DFT results

GGA-PBEsol predicts that MgIn2SnN4 (I-42m) (on the lattice of MgGa2SnN4) (remark: doubtful) has a mean electronic dielectric constant ε∞ of 6.853 and a long-wavelength refractive index n∞ averaged over polarisation directions of 2.618.